Calculated properties

InGaZnO4 (space group R3m) doped with 1.4×10²¹ cm⁻³ Ta on 11.1% of the Ga sites, crystalline, separate Ga and Zn layers, periodic dopants (q = 0), undoped r2SCAN cell, w/o SOC; TASK on r2SCAN geometries (remark: not checked against measurements); number of free electrons per dopant 2